Simulation summary

When RaSr2Se3 (space group P-3m1) is calculated with r2SCAN, the lowest zone-center optical phonon frequency (negative if imaginary) is 58.21 cm^-1, the average ε_∞ is 4.712, the n_∞ (orientational average) is 2.171 and the Δn (n_e − n_o) is 0.013.
When BaMg4La (space group F-43m) is calculated with PET-OMat-S (machine-learned potential), the lowest zone-center optical phonon frequency (negative if imaginary) is 24.24 cm^-1.
When Nb1 S2 Se2 Sn1 (space group P6̄m2, No. 187) (under 1.5 GPa) is calculated with LDA, the lowest zone-center optical phonon frequency (negative if imaginary) is 45.31 cm^-1.
We ran r2SCAN on C11b Cr₂Al (space group I4/mmm, No. 139) and found that its lowest zone-center optical phonon frequency (negative if imaginary) is 234.8 cm^-1.
When aluminum antimonate (AlSbO₄) (space group Cmmm, No. 65) is calculated with r2SCAN, the lowest zone-center optical phonon frequency (negative if imaginary) is 165.4 cm^-1, the mean κ_lat (T = 300 K) is 47.28 W m-1 K-1 and the average lattice thermal conductivity of the isotopically pure crystal at 300 K is 47.80 W m-1 K-1.
When Al1 Hf1 Se1 (space group P4/nmm, No. 129) is calculated with r2SCAN, the lowest zone-center optical phonon frequency (negative if imaginary) is 83.23 cm^-1.
When Ca1 Hg2 (space group Imma, No. 74) is calculated with r2SCAN (remark: doubtful), the lowest zone-center optical phonon frequency (negative if imaginary) is 12.57 cm^-1.
When As2 Ca1 O6 (space group C2/m, No. 12) is calculated with HSE06, the lowest zone-center optical phonon frequency (negative if imaginary) is -203.7 cm^-1.